First-principles data

Task: estimate the r2SCAN+U result for Fe5KO6 (space group P1, triclinic).
Answer: E_form -1.5 eV per atom

Q: What does r2SCAN+rVV10 give for PdSe5 (space group P-1, triclinic)?
A: The E_form is -0.1 eV per atom.

Q: What does r2SCAN+U give for Ni3Cr2O8 (space group R-3m)?
A: The E_form is -1.5 eV per atom.

Task: estimate the r2SCAN+U result for MnRb2F4 (space group I-42m, tetragonal).
Answer: E_form -2.8 eV per atom

Q: What does DFT-r2SCAN give for NbRhB (space group Pnma)?
A: The E_form is -0.6 eV per atom.

Task: estimate the DFT-HSE06 result for orthorhombic BaF2.
Answer: E_form -4.0 eV per atom
In the lab, BaF2 (fluorite type, Fm-3m) shows a formation enthalpy of -287 kcal/mol (298 K).

Task: estimate the r2SCAN+D4 result for CNSeI (space group P21, monoclinic).
Answer: E_form 0.5 eV per atom

Q: What does r2SCAN+U give for Cs2CrVCl6 (space group P42/mcm)?
A: The E_form is -1.8 eV per atom.

Q: What does r2SCAN+U give for MnCrO4 (space group P21/c)?
A: The E_form is -1.9 eV per atom.

Task: estimate the PBE0 result for palmierite-type V2Sr3O8.
Answer: E_form -3.0 eV per atom

Task: estimate the DFT-r2SCAN result for MnVB4 (space group P6/mmm, hexagonal).
Answer: E_form -0.5 eV per atom

Task: estimate the DFT-r2SCAN result for HfCuSi (space group Pnma).
Answer: E_form -0.6 eV per atom